DFT results

crystal & system & method & remark & energy of the +1/-1 transition level relative to the valence-band edge of Si0.5Ge0.5 [eV] & depth of the (+1/-1) level below the Si0.5Ge0.5 conduction band minimum [eV] & thermodynamic charge-state transition energy (+1/-1) measured from the valence band top of amorphous SiO2 [eV] & E_C − E_t (+1/-1, a-SiO2) [eV] \\
\hline
interstitial H near the interface of SiO2 on relaxed Si0.5Ge0.5(001) & 8.6 Å into the Si0.5Ge0.5 from interface 1, bonded to 2 Si at charge +1, bonded to 1 Si at charge -1 & HSE & one site in one model; this method missed its lab check & 0.37 & 0.56 & 4.66 & 2.81 \\